monoclinic WSb4 (C2/c); r2SCAN+rVV10 (remark: doubtful: it includes the strain energy of another functional's geometry); formation enthalpy: 0.3 eV per atom
orthorhombic Cu5Pt2Ni (Pmmm); PET-OMat-S (machine-learned potential); formation enthalpy: -0.1 eV per atom
GeC (P3m1); PET-OMat-S (machine-learned potential); formation enthalpy: 0.8 eV per atom
Cu2Pd2In3Sn (Pmm2); MACE-MPA-0 (machine-learned potential); formation enthalpy: -0.2 eV per atom
rhombohedral SnPb3Se4 (R-3m); DFT-r2SCAN; formation enthalpy: -0.6 eV per atom
tetragonal Ni2KS2 (I4/mmm); DFT (LDA); formation enthalpy: -0.8 eV per atom
Zr5CrN6 (C2/m); DFT-r2SCAN (remark: not the ground state); formation enthalpy: -1.7 eV per atom
Na2AgAsS4 (I-4); vdW-DF3-opt2 (remark: doubtful: it includes the strain energy of another functional's geometry); formation enthalpy: -0.6 eV per atom
orthorhombic Sn2Si2CGe3 (Cmm2); vdW-DF-C09 (remark: doubtful: it includes the strain energy of another functional's geometry); formation enthalpy: 0.3 eV per atom
rhombohedral Hg4Mg3Se7 (R3m), R3m chemical order, 14% hetero-pairs; r2SCAN+D3(BJ); formation enthalpy: -0.8 eV per atom
Cu2CdHfSe4 (Aem2); SevenNet-0 (machine-learned potential); formation enthalpy: -0.6 eV per atom
triclinic C8H7BrS2 (P-1); rVV10; formation enthalpy: -0.1 eV per atom
trigonal PtRuBaO6 (P-31m); TM (remark: doubtful: it includes the strain energy of another functional's geometry); formation enthalpy: -1.3 eV per atom
rhombohedral BiSnInAu3 (R3); DFT-HSE06 (remark: doubtful: it includes the strain energy of another functional's geometry); formation enthalpy: 0.0 eV per atom
orthorhombic ordered SrTe0.25Se0.75 (Imma); PET-MAD-S 1.6+D3(BJ) (machine-learned potential); formation enthalpy: -2.3 eV per atom
Co2Ag3Al3 (P4/mmm); DFT-r2SCAN (remark: doubtful); formation enthalpy: 0.0 eV per atom
orthorhombic NiFeBaP2 (F222); DFT-PBEsol; formation enthalpy: -0.9 eV per atom
monoclinic Ti2WNb3C6 (C2/m); DFT-PBEsol; formation enthalpy: -0.7 eV per atom
tetragonal SnIn2Zr5 (I4/mmm); PET-OMat-S (machine-learned potential); formation enthalpy: -0.4 eV per atom
Heusler SnCo2V; DFT (LDA) (remark: doubtful: it includes the strain energy of another functional's geometry); formation enthalpy: -0.1 eV per atom
orthorhombic Ru5Si3 (Cmmm); DFT-PBEsol; formation enthalpy: -0.4 eV per atom
double perovskite Ba2ScNbO6 (Fm-3m); DFT-r2SCAN (remark: doubtful: it includes the strain energy of another functional's geometry); formation enthalpy: -3.4 eV per atom
monoclinic Co16MoFe (C2/m); r2SCAN+rVV10 (remark: doubtful: it includes the strain energy of another functional's geometry); formation enthalpy: 0.0 eV per atom
orthorhombic Ti4CuAgPtNi (Pmm2); DFT-PBEsol; formation enthalpy: -0.2 eV per atom